Computed values

crystal  symmetry  case  functional  remark  result
hexagonal ZrAgSn  #189  with the lattice vectors of ZrAgAl  DFT-PBEsol  -  density of states within about 0.2 eV of the Fermi level 0.753 states/eV per atom; shear modulus (Hill average) 42.10 GPa; Young's modulus (Hill average) 117.5 GPa; elastic constant C11 247.2 GPa; elastic constant C12 186.4 GPa; elastic constant C13 161.3 GPa
tetragonal Ca2Ir3As4  #99  -  PBEsol+SOC  -  density of states within about 0.2 eV of the Fermi level 0.406 states/eV per atom
tetragonal Ta4TiNbFe2  #123  -  DFT (LDA)  -  density of states within about 0.2 eV of the Fermi level 0.736 states/eV per atom; spin polarisation near the Fermi level 1.58 %; largest spin moment on one atom 0.494 μB; orbital moment of the most magnetic element 0.023 μB
Gd2Ag2In  P4/mbm  -  DFT-r2SCAN  -  density of states within about 0.2 eV of the Fermi level 0.530 states/eV per atom; spin polarisation near the Fermi level 8.58 %; shear modulus (Hill average) 29.18 GPa; Young's modulus (Hill average) 76.90 GPa; elastic constant C11 105.0 GPa; elastic constant C12 48.32 GPa
orthorhombic Si2C3  #74  -  rVV10  -  density of states within about 0.2 eV of the Fermi level 0.253 states/eV per atom
Sn4GeSiC2  Pm  +3% uniaxial strain along [100]  DFT-r2SCAN  -  density of states within about 0.2 eV of the Fermi level 0.204 states/eV per atom; energy relative to the unstrained cell 8.098 meV/atom; uniaxial stress, positive in tension 3.818 GPa
trigonal WMo5N3  #156  +3% (0001) biaxial strain, out-of-plane dimension fixed  vdW-DF-C09  -  density of states within about 0.2 eV of the Fermi level 0.620 states/eV per atom
hexagonal BaRh2Sn  #194  -3% (10-10) biaxial strain, out-of-plane dimension fixed  r²SCAN+SOC  doubtful  density of states within about 0.2 eV of the Fermi level 0.498 states/eV per atom
TiCoPtZn  F-43m  on the lattice of TiCoNiZn  MS2  -  density of states within about 0.2 eV of the Fermi level 0.287 states/eV per atom; mean Fermi velocity 4.324 10⁵ m/s; spin polarisation near the Fermi level 89.40 %; largest spin moment on one atom 1.121 μB
rhombohedral InB4N2As3  #160  with the lattice vectors of InB4N2P3  rev-vdW-DF2  -  density of states within about 0.2 eV of the Fermi level 0.133 states/eV per atom
trigonal Ir2AgCuAl6  #156  -  DFT-r2SCAN  -  density of states within about 0.2 eV of the Fermi level 0.235 states/eV per atom
Au3In  Pmmn  -  DFT-PBEsol  -  density of states within about 0.2 eV of the Fermi level 0.314 states/eV per atom
orthorhombic Hg2Sn2STe3  #47  -  PBEsol+SOC  -  density of states within about 0.2 eV of the Fermi level 0.383 states/eV per atom
A15 Nb3Ir  -  +1% uniaxial strain parallel to [111]  DFT (LDA)  -  density of states within about 0.2 eV of the Fermi level 0.694 states/eV per atom
tetragonal FeNi5  #123  +3% (001) biaxial strain  AM05  -  density of states within about 0.2 eV of the Fermi level 1.356 states/eV per atom; spin polarisation near the Fermi level -74.35 %; largest spin moment on one atom 2.605 μB
La2Rh4FeSb3  P-4m2  on the lattice of La2Rh4FeAs3  DFT-r2SCAN  -  density of states within about 0.2 eV of the Fermi level 0.530 states/eV per atom; spin polarisation near the Fermi level -22.00 %; shear modulus (Hill average) 61.56 GPa; Young's modulus (Hill average) 169.3 GPa; elastic constant C11 291.9 GPa; elastic constant C12 162.9 GPa